CH3I adsorbed on Ni-terminated δ-Ni2Si(100) (axes b < a < c) by detailed balance with unit sticking on r2SCAN+rVV10//rev-vdW-DF2 (remark: the same calculation in rev-vdW-DF2 missed its lab check on binding energies) -> log10 of the desorption rate constant in s⁻¹ at 200 °C 2.3, log10 of the desorption rate constant in s⁻¹ at 300 °C 4.5, log10 of the desorption rate constant in s⁻¹ at 400 °C 6.1